Calculated properties

gas-phase reaction BF3(OH2) → BF3 + H2O by PBE0-D3(BJ) (remark: this method missed its lab check) -> bond dissociation enthalpy (BDE) at 298 K 33.0 kJ mol⁻¹, reaction entropy at 298 K and 1 bar 126 J/(mol K)
α-germanium, Br interstitial migration, path: the lowest for long-range travel, charge +1 by hybrid DFT (HSE06) -> migration energy barrier 1.64 eV
CH3OH on the (110) surface of molybdenum by rev-vdW-DF2 -> minimum adsorbate–surface O–Mo distance 2.25 Å, intramolecular C–H bond length of the adsorbed species 1.10 Å, intramolecular C–O bond length of the adsorbed species 1.45 Å, intramolecular O–H bond length of the adsorbed species 0.98 Å
P-doped Ge (Fd-3m, 3.4×10²⁰ cm⁻³, 0.781 at.% substitutional P), periodic dopants in charge state q = 0, undoped lattice parameters from r2SCAN, w/o SOC, CB edge taken as E_c(L) by DFT (r2SCAN) (remark: the same calculation in HSE06 missed its lab check; the Fermi level is uncertain; the sampled k-points may miss some valleys) -> E_F − E_V 0.717 eV, absorption-edge blueshift 0.351 eV
dissociation of adsorbed hfac into CF2C(O)CHC(CF3)O* and F* on Cu(111), hfac: hexafluoroacetylacetonate by r2SCAN+rVV10//rev-vdW-DF2 (remark: the same calculation in rev-vdW-DF2 missed its lab check) -> intrinsic activation energy of the surface step, from the adsorbed reactant 0.85 eV
near-interfacial V_O in an amorphous SiO2/InGaZnO4 bilayer, both layers amorphous, site in the amorphous InGaZnO4 film, 4.2 Å off interface 1, bonds to 1 gallium and 2 indium by HISS (remark: one site in one model; the glass itself may hold the carrier; a nearby site is lower; a lower state of another sort isn't counted; not converged with the cell's size; a lower structure may be missing; the same calculation in HSE06 missed its lab check) -> (+2/0) charge transition level above the VBM of amorphous InGaZnO4 2.95 eV
H-covered Si(001)-2×1, reaction Si2H6(g) + H* → Si2H5* + H2(g) (exchange with a surface group; the molecule's Si atom gives one of its own H atoms to the leaving group, and takes the surface's) at a surface Si atom, 2.36 nm² cell by HSE06-D3(BJ)//r2SCAN+rVV10 (remark: not checked against measurements) -> activation energy from the adsorbed state 2.25 eV, relative energy of the transition state (zero = separated reactants) 1.72 eV, reverse reaction barrier relative to the adsorbed product state 2.28 eV, overall energy barrier including desorption (largest rise from any state to a later one) 2.25 eV
a 5-atom Ru cluster on bare GaN(10-10), lowest flat-lying form by r2SCAN+rVV10 -> shortest Ru-Ru internuclear distance in the cluster 2.26 Å, shortest distance to a surface N atom 1.88 Å, net atomic charge summed over the cluster, Bader method 0.38 e, total Hirshfeld spin moment of the cluster 2.2 μ_B, cluster–substrate binding energy excluding the relaxation of the detached cluster (positive = bound) 9.23 eV
scandium-doped AlN, hexagonal BN-like polymorph with planarity enforced, 41.7% cation-site doping, Al28Sc20N48 SQS supercell, one configuration, coherent with wurtzite (0001) at +1% biaxial strain by r2SCAN+rVV10 -> effective coordination number of aluminum 3.9, mean bond length around Al 1.907 Å, effective coordination number of scandium 4.5, mean bond length around Sc 2.068 Å, effective coordination number of nitrogen 4.0, mean bond length around N 1.964 Å
a-InGaO (In:Ga = 1:2), O atom (bonded to 3 Ga; 2.29 Å from the defect) at an O vacancy holding two H (charge +2; as one H on metal and a hydroxyl; the missing O was bonded to 4 Ga; nearest metals Ga at 1.8 Å, Ga at 2.0 Å, Ga at 2.2 Å, Ga at 2.2 Å and Ga at 3.3 Å) by LAK on r2SCAN geometries (remark: such values missed their lab check; a learned potential made the glass) -> ¹⁷O QCC (C_Q) 4.87 MHz
gaseous Zn(NCO)⁻, singlet, anion of: (isocyanato)zinc by ωB97X-D3(BJ) -> zero-point energy 0.322 eV
ordered InAs0.25P0.75 (P-43m), Ti_i center, ordered compound, μ_i set to the pure elements by rev-vdW-DF2 with HSE06 band edges (remark: a lower state may be missing; not checked against measurements) -> formation energy ΔE_f with the Fermi level at the center of the bandgap 1.07 eV, thermodynamically stable charge state at E_F = E_VBM + E_g/2 3 e
amorphous HfO2 surface with an OH density of 6.7 nm⁻², tricarbonyl(trimethylenemethane)ruthenium adsorbed on a full inhibitor layer of acetic acid (bound by AcOH + OH* → C2H3O2* + H2O; 6.7 per nm²), less one molecule per cell,, A = 1.19 nm², P = 10 Pa by transition-state theory on HSE06-D3(BJ)//r2SCAN+rVV10 (remark: not checked against measurements; one patch of a glass that a learned potential made; with estimated vibrations) -> log10(θ) at adsorption-desorption equilibrium for the intact molecule, 250 °C, reactions ignored -9.1
Ge-substituted ZrO2 with the tetragonal P42/nmc structure and an Ge cation fraction of 18.8%, fully relaxed, single Zr26Ge6O64 SQS by DFT-PBEsol (remark: not checked against measurements) -> mean optical dielectric constant 5.41
an interstitial O at the 180° domain wall on (010) in polar orthorhombic (Pca21) Hf0.5Zr0.5O2, with the tetragonal pattern kept and the polar layers in register, cations ordered in planes that alternate along c, charge -2, defect at (0, 0, 0.5) of the non-polar parent's cell, one defect per 53 Å² of wall, wall moving with oxygen staying in its cation tetrahedron by HSE06 on r2SCAN+rVV10 geometries (remark: not checked against measurements; the defect partly reverses its neighbours; the defect changes its form as the wall passes; a layer can be half reversed, so the wall's places are only nominal; the extra O can hold its layer partly reversed; the wall slides freely from some places; uncorrected for its images' field, which can attract the wall) -> E_a for domain-wall motion past the defect (overall, easy direction) 0.478 eV, maximum cumulative energy rise as the domain wall passes the defect, harder direction 0.538 eV
the reaction CH3CHCH* → CH2CHCH* + H* on Si/Ti-terminated C54-TiSi2(131) (axes a < b < c) by r2SCAN+rVV10//rev-vdW-DF2 (remark: the same calculation in rev-vdW-DF2 missed its lab check) -> intrinsic activation energy of the surface step, from the adsorbed reactant 0.33 eV